Cd2Cs2Br3Cl3 [R-3m, #166], (2,2) superlattice by DFT-r2SCAN -> cell volume per atom 31.6 Å³/atom
AgNaO [Pmmm, #47], (1,1) superlattice by DFT-r2SCAN -> theoretical density 5.304 g/cm^3, average nearest-neighbor distance ⟨dNN⟩ 2.156 Å, cell parameter a 3.341 Å, cell length b 3.355 Å, c-axis lattice parameter 4.102 Å, mean Ag–neighbor distance (2 nearest neighbors) 2.051 Å
CsMgBr3 [P63/mmc] by DFT-PBEsol -> direction-averaged hole mass mh (harmonic mean) 1.259 m₀
Zn2Cd2Pd2TiHf [Pmm2, #25], (1,1) superlattice by DFT-PBEsol -> E_form -0.24 eV per atom
AlN by PBE0@PBE -> calculated E_gap 6.18 eV; vs lab value: band gap 6.0 eV (direct)
MoSeTe, sheet, two layers, turned 180°, Se over Mo by DFT (LDA) (remark: doubtful) -> electron affinity (EA) 3.71 eV
NbCoPtAl [Pmmm] by DFT-r2SCAN -> theoretical density 10.85 g/cm^3, average nearest-neighbor distance ⟨dNN⟩ 2.637 Å, cell parameter a 3.708 Å, cell length b 3.750 Å, c-axis lattice parameter 4.117 Å, mean Nb–neighbor distance (12 nearest neighbors) 2.730 Å
hcp Ir [P6_3/mmc, #194] by DFT-PBE -> mean density of states in a window of roughly ±0.4 eV centred on EF 1.237 states/eV per atom